Within HSE06 hybrid DFT, a neutral Cu interstitial in RuBr3 in P63/mcm (24-atom cell) (remark: doubtful: the run may have ended in a false, metastable or unconverged electronic or spin state) is found to have an electronic DOS in a window of about ±0.4 eV centered on the Fermi energy of 0.209 states/eV per atom.

tetragonal CdHg2Ti in P4/mmm was studied in r2SCAN meta-GGA, where its electronic DOS in a window of about ±0.4 eV centered on the Fermi energy equals 0.576 states/eV per atom, its degree of spin polarisation around E_F equals -6.77 % and its maximum site-projected spin moment equals 1.379 μ_B.

hexagonal AlGaPd2Mg4 in P-6m2 was studied in vdW-DF3-opt2 (remark: doubtful), where its electronic DOS in a window of about ±0.4 eV centered on the Fermi energy equals 0.280 states/eV per atom.

Within HSE06 hybrid DFT, Ta at the Al position (Ta_Al) in tetragonal AlCuPt2 in P4/mmm (1/8 substitution) is found to have an electronic DOS in a window of about ±0.4 eV centered on the Fermi energy of 0.196 states/eV per atom.

Mn at the Ni position (Mn_Ni) (11-fold site) in hexagonal Ni2Ge in P63/mmc (1/24 substitution) was studied in DFT (PBEsol), where its electronic DOS in a window of about ±0.4 eV centered on the Fermi energy equals 0.597 states/eV per atom, its degree of spin polarisation around E_F equals -0.64 %, its net magnetic moment of the simulation cell (spin only) equals 1.21 μ_B and its maximum site-projected spin moment equals 1.474 μ_B.

Li at the Zn position (Li_Zn) in tetragonal ordered SrMg0.5Zn0.5 in P4/mmm (x_Li = 25%) was studied in DFT (PBEsol), where its electronic DOS in a window of about ±0.4 eV centered on the Fermi energy equals 0.818 states/eV per atom.

Within OFR2, Cl at the O position (Cl_O) in monoclinic Ti6O in C2/m (1/4 substitution) is found to have an electronic DOS in a window of about ±0.4 eV centered on the Fermi energy of 0.902 states/eV per atom.

Li substituting for Zn in B2 YbZn in Pm-3m (1 in 16) was studied in r2SCAN meta-GGA (remark: doubtful), where its electronic DOS in a window of about ±0.4 eV centered on the Fermi energy equals 4.335 states/eV per atom.

A neutral Ta-on-Hf antisite in HfTaVC2 in R3m (35-atom cell) was studied in rMS-RPBEl, where its electronic DOS in a window of about ±0.4 eV centered on the Fermi energy equals 0.376 states/eV per atom.

A neutral vacancy on the As sublattice (V_As) (8-fold site) in tetragonal Hf2GeAs3 in P-4m2 (periodic cell with 24 atoms) was studied in DFT (PBEsol), where its electronic DOS in a window of about ±0.4 eV centered on the Fermi energy equals 0.359 states/eV per atom.

Co substituting for Cu (4-fold site) in Mn3Cu3Se8 in R-3m (1 in 6) was studied in DFT (PBEsol) (remark: doubtful), where its electronic DOS in a window of about ±0.4 eV centered on the Fermi energy equals 0.602 states/eV per atom, its degree of spin polarisation around E_F equals -1.44 %, its net magnetic moment of the simulation cell (spin only) equals 13.98 μ_B and its maximum site-projected spin moment equals 2.675 μ_B.

Within r2SCAN meta-GGA, As at the P position (As_P) in Nb2CP MAX phase (x_As = 25%) is found to have an electronic DOS in a window of about ±0.4 eV centered on the Fermi energy of 0.335 states/eV per atom.

Within BEEF-vdW, a neutral Cu interstitial in TiMoSeTe3 in P-1 (24-atom cell) (remark: doubtful: the average over energy may be far from the value at the Fermi level itself, and can even change the other way) is found to have an electronic DOS in a window of about ±0.4 eV centered on the Fermi energy of 0.557 states/eV per atom.

Within DFT (PBEsol), Hf5TiN6 in P-6m2 is found to have an electronic DOS in a window of about ±0.4 eV centered on the Fermi energy of 0.250 states/eV per atom.

Within SCAN+rVV10, neutral interstitial B (B_i) in monoclinic BiSc4Te2Se in P2/m (periodic cell with 32 atoms) is found to have an electronic DOS in a window of about ±0.4 eV centered on the Fermi energy of 0.550 states/eV per atom.

trigonal Al2NbZr3C2 in P3m1 was studied in DFT (PBEsol), where its electronic DOS in a window of about ±0.4 eV centered on the Fermi energy equals 0.408 states/eV per atom.

Within DFT (PBEsol), neutral interstitial O (O_i) in rhombohedral ZnPd2CoSc4 in R-3m (periodic cell with 32 atoms) is found to have an electronic DOS in a window of about ±0.4 eV centered on the Fermi energy of 0.659 states/eV per atom.

cubic ordered V3Te0.5Se0.5 in Pm-3 was studied in SCAN, where its electronic DOS in a window of about ±0.4 eV centered on the Fermi energy equals 0.608 states/eV per atom.

Within r²SCAN+SOC, orthorhombic CuCa2O3 in Immm is found to have an electronic DOS in a window of about ±0.4 eV centered on the Fermi energy of 0.123 states/eV per atom.

rhombohedral Ge2MnTe4 in R-3m was studied in r²SCAN+rVV10, where its electronic DOS in a window of about ±0.4 eV centered on the Fermi energy equals 0.365 states/eV per atom, its degree of spin polarisation around E_F equals 52.12 % and its maximum site-projected spin moment equals 4.003 μ_B.

Within DFT (PBEsol), monoclinic Ni8PtPdCo2 in C2/m is found to have an electronic DOS in a window of about ±0.4 eV centered on the Fermi energy of 1.374 states/eV per atom, a degree of spin polarisation around E_F of -66.32 %, a modulus of rigidity (Hill average) of 110.0 GPa, a Young's modulus (Voigt–Reuss–Hill average) of 284.9 GPa, a highest zone-center phonon frequency of the computed cell of 294.0 cm-1 and a maximum site-projected spin moment of 1.807 μ_B.

Within HSE06 hybrid DFT, Ag at the In position (Ag_In) (site 1 of 4) in tetragonal In9Y2Ca in P4/mmm (1/18 substitution) is found to have an electronic DOS in a window of about ±0.4 eV centered on the Fermi energy of 0.364 states/eV per atom.

tetragonal NiRu2Lu3 in P4/mmm was studied in vdW-DF2, where its electronic DOS in a window of about ±0.4 eV centered on the Fermi energy equals 0.510 states/eV per atom.

tetragonal Ru6Mn2NbTa3 in I4mm was studied in r2SCAN meta-GGA, where its electronic DOS in a window of about ±0.4 eV centered on the Fermi energy equals 0.450 states/eV per atom, its degree of spin polarisation around E_F equals 11.15 %, its maximum site-projected spin moment equals 4.006 μ_B and its energy relative to the composition-weighted average of Ta2MnRu3 and Nb2MnRu3 in their P4/mmm forms equals -0.058 meV per atom.